{"compound": "underdense amorphous InGaZnO4 of density 5.53 g/cm³", "system": "O atom (of a hydroxyl; neighbours In at 2.19 Å (which has 6 O), In at 2.20 Å (6 O); H at 0.965 Å; 0.97 Å from the defect) at interstitial H (charge +1; as a hydroxyl; nearest metals In at 2.7 Å, In at 2.7 Å, Ga at 2.9 Å, In at 3.6 Å and Ga at 4.0 Å)", "method": "LAK on r2SCAN geometries", "remark": "such values missed their lab check; a learned potential made the glass; the sign means little, as η is near 1", "quadrupole coupling C_Q of ¹⁷O [MHz]": -6.45, "field-gradient asymmetry η": 0.86}